DFT results

## S at the Σ11 (113)[1-10] symmetric tilt grain boundary in fcc Rh, 1.19 at/nm² of solute
r²SCAN results
remark: this method missed its lab check
segregation energy from its most stable site in bulk Rh (negative if bound) (most stable site): -0.64 eV